Simulation summary

r²SCAN gives Ra₂SrSc₂O₆ (radium strontium scandium oxide) in I4/mmm, #139 a Ra-site V_zz of -6.30 ×10²¹ V/m², an asymmetry parameter η of the Ra EFG tensor of 0.00, a Sr-site V_zz of -2.85 ×10²¹ V/m², an asymmetry parameter η of the Sr EFG tensor of 0.00, a magnitude of the Sr quadrupole coupling constant of 21.0 MHz and a highest nuclear quadrupole resonance frequency of strontium of 3.51 MHz.
r²SCAN predicts that ZrPo in P63/mmc has a Zr-site V_zz of 0.68 ×10²¹ V/m², an asymmetry parameter η of the Zr EFG tensor of 0.00, a magnitude of the Zr quadrupole coupling constant of 2.91 MHz, a highest nuclear quadrupole resonance frequency of zirconium of 0.874 MHz, a Po-site V_zz of 16.8 ×10²¹ V/m² and an asymmetry parameter η of the Po EFG tensor of 0.00.
r²SCAN predicts that Zr2ZnSi in Amm2 has a Zn-site V_zz of 2.28 ×10²¹ V/m², an asymmetry parameter η of the Zn EFG tensor of 0.15, a magnitude of the Zn quadrupole coupling constant of 6.74 MHz, a highest nuclear quadrupole resonance frequency of zinc of 2.01 MHz, a Si-site V_zz of -0.78 ×10²¹ V/m² and an asymmetry parameter η of the Si EFG tensor of 0.21.
r²SCAN predicts that the Ti-Pd compound Ti₂Pd in Cmcm, #63 has a Pd-site V_zz of -0.65 ×10²¹ V/m², an asymmetry parameter η of the Pd EFG tensor of 0.69, a magnitude of the Pd quadrupole coupling constant of 10.4 MHz and a highest nuclear quadrupole resonance frequency of palladium of 2.89 MHz.